DFT results

## a-InGaZnO4 cooled at a rate of 3 × 10¹² K/s, hydroxyl's H at interstitial H (charge -1; with two electrons trapped on metals)
LAK on r2SCAN geometries results
remark: such values missed their lab check, which had only other elements; a learned potential made the glass; some sites may ionize in a larger cell; some sites aren't minima in HSE06; most sites include a lasting rearrangement of the glass; most sites are probably less stable than at charge +1
size of the quadrupole coupling C_Q of ²H (mean over 28 sites): 0.235 MHz
size of the quadrupole coupling C_Q of ²H (lowest of 28 sites): 0.130 MHz
size of the quadrupole coupling C_Q of ²H (highest of 28 sites): 0.312 MHz
scatter (1σ) of the size of the quadrupole coupling C_Q of ²H (over 28 sites): 0.049 MHz
size of the quadrupole coupling C_Q of ²H (mean over the 3 sites where its O is bonded to 1 Ga and 1 Zn): 0.226 MHz
size of the quadrupole coupling C_Q of ²H (mean over the 3 sites where its O is bonded to 2 In and 1 Zn): 0.222 MHz

## Ni (Fm-3m), Cu on Ni's site next to a vacancy of Ni, in the lowest form on its migration path
RPBE results
remark: a rival form or path lies close; this method missed its lab check
relaxation volume: -2.7 Å³

## reaction NbH3(cyclo[CCHCHCHCH])(Cp)* → NbH3(Cp)* + cyclo[CCHCHCHCH]* on Si-terminated NbSi2(10-12)
optB88-vdW//rev-vdW-DF2 results
remark: this method puts whole depositions too far uphill; the surface itself rearranges
reaction energy (each species adsorbed separately): -1.07 eV

## non-crystalline HfO2 with 6.7 surface OH groups per square nanometer, HfCl4 adsorbed on a full inhibitor layer of acetic acid (bound by AcOH + OH* → C2H3O2* + H2O; 6.7 per nm²), less one molecule per cell,, 1.19 nm² periodic slab model
transition-state theory on HSE06-D3(BJ)//r2SCAN+rVV10 results
remark: not checked against measurements; one patch of a glass that a learned potential made; with estimated vibrations
Arrhenius activation energy of molecular desorption (250 °C): 1.78 eV
log10 of the rate constant of molecular desorption in s⁻¹ (150 °C): -3.0
log10 of the rate constant of molecular desorption in s⁻¹ (250 °C): 1.1
log10 of the rate constant of molecular desorption in s⁻¹ (350 °C): 3.8

## an O vacancy near the interface of orthorhombic Hf0.5Zr0.5O2(100) on amorphous SiO2, 1.8 Å into the amorphous SiO2 from interface 1, total charge 0, reaction: Si-Si + a free H atom → Si• + H-Si, or a bridge of H
r2SCAN+rVV10 results
remark: one path at one site in one model; an end point may not be fully relaxed; may include a change elsewhere in the stack; the path dips below its end; not checked against measurements
reaction energy (final less initial state): -0.41 eV

## gaseous [(MgBr2)2]⁻, doublet, rearranged, anion of: magnesium dibromide dimer
ωB97X-D3(BJ) results
least positive Hirshfeld charge on one Mg atom: 0.04 e
most positive Hirshfeld charge on one Mg atom: 0.33 e
least positive Hirshfeld charge on one Br atom: -0.45 e
most positive Hirshfeld charge on one Br atom: -0.31 e
lowest Hirshfeld spin population on one Mg atom: 0.01
highest Hirshfeld spin population on one Mg atom: 0.86

## formation of the GeCl2⁺/O⁻ ion pair in electron collisions with free GeOCl2 molecules
B2GP-PLYP-D3(BJ)//ωB97X-D3(BJ) results
remark: not checked against measurements
thermochemical threshold energy at 0 K: 12.05 eV

## hydrogenated a-SiCN containing 21 atom % H (Si46N32C26H28 supercell), one NO molecule
PBE0-D3(BJ) on r2SCAN+rVV10 geometries results
remark: not checked against measurements; the glass is a bond-switching model; the search can miss sites where the gas takes an electron or reacts; for the intact gas, which may also react with the glass; may be too low, as a cell with no path isn't counted; in some cells the gas reacts beyond the saddle
barrier to permeation (highest point of the easiest path through the glass, relative to the free gas, median over 3 cells): 1.01 eV
barrier to diffusion (highest point of the easiest path through the glass, relative to the lowest site, median over 3 cells): 1.32 eV